compound & symmetry & system & method & remark & result & measured \\
\hline
NaCl-type CdSe & - & biaxially strained by +1% in the (001) plane & DFT-HSE06 & doubtful & calculated lowest direct band-gap energy E_dir 1.881 eV & unstrained CdSe (hexagonal, P63mc): band gap = 1.74 eV \\
BeCdSn₂SbAs₃ & No. 8 & - & DFT-r2SCAN & - & wavenumber of the lowest-lying optical phonon at the Brillouin zone centre (negative if imaginary) 55.43 1/cm & - \\
V₄NiGaC₂ & No. 187 & - & DFT-HSE06 & - & calculated energy band gap 0.00 eV & - \\
Ti₂WAl & No. 123 & - & LDA (VWN) & - & average DOS within approximately ±0.2 eV of the Fermi level 0.624 states/eV per atom; ⟨v_F⟩ 3.797 10⁵ m/s & - \\
BaSr3O4 & Pm-3m & - & rigid-ion Morse (force field) & - & wavenumber of the lowest-lying optical phonon at the Brillouin zone centre (negative if imaginary) 78.25 1/cm & - \\
AgIr₂CuAl₄ & No. 99 & - & DFT (LDA) & doubtful: it includes the strain energy of another functional's geometry & E_form -0.54 eV atom⁻¹ & - \\
Sn6SiO8 & F-43m & - & MACE-MPA-0 (machine-learned potential) & - & bulk modulus B_0 25 GPa & - \\
InGaAlBSb₄ & No. 16 & - & B1WC & - & V/N 26.7 Å3/atom & - \\
Cd₅Hg₃Se₄Te₄ & No. 160 & - & DFT-PBEsol & - & E_form -0.34 eV atom⁻¹ & - \\
Au₂AgPdIn₂ & No. 5 & - & DFT-PBEsol & doubtful: the cells may differ in a second way, such as a distortion that only some of them made, so their differences needn't come from the stated change & bulk modulus B_0 124 GPa & - \\
CaYS₂ & No. 123 & - & DFT-PBEsol & without LO-TO splitting & highest-frequency Γ mode without LO–TO splitting 302 1/cm & - \\
In4Ga2P3Bi3 & Pmm2 & - & PET-MAD-S 1.6 (machine-learned potential) & - & G_VRH 23.59 GPa; E_Hill 61.22 GPa; Poisson's ratio from the Hill-averaged bulk and shear moduli 0.297; longitudinal wave velocity of the polycrystalline aggregate 3.635 km/s; polycrystalline shear wave velocity 1.952 km/s; elastic Debye temperature θ_D 210.1 K & - \\
Mn₂FeGa & No. 123 & - & DFT-HSE06 & doubtful: it relaxed to a cell whose proportions differ from the given one's by over 8% & average DOS within approximately ±0.2 eV of the Fermi level 0.278 states/eV per atom; spin polarisation near the Fermi level -8.08 %; G_VRH 62.26 GPa; E_Hill 151.0 GPa; elastic constant C11 143.2 GPa; elastic constant C12 48.70 GPa & - \\
LaNb₂Al₄ & No. 139 & - & DFT-HSE06 & - & E_form -0.44 eV atom⁻¹ & - \\
LiAgF₂ & No. 166 & - & BEEF-vdW & - & V/N 13.0 Å3/atom & - \\
Li₂CdI₄ & No. 111 & biaxially strained by +1.2% in the (001) plane & r2SCAN+D3(BJ)-ATM & - & static ε_r 5.6 & - \\